PtHgSe3 (R-3, #148) was studied in GLLB-SC, where its calculated offset of the lowest direct bandgap above the fundamental bandgap with the GLLB-SC functional equals 0.25 eV.